Crystal; Symmetry; Theory; Formation energy per atom [eV atom⁻¹]
Co₆PdPtNi; Cm, No. 8; PET-OMat-S (machine-learned potential); -0.01
ScIr2Ga4; R-3m; PBEsol; -0.64
Sc₃Pd₂Al₃Si; P6̄2m, No. 189; PET-MAD-S 1.6 (machine-learned potential); -0.76
ordered RbBe₄As₂.₅P₀.₅; P2/m, No. 10; PBEsol; -0.21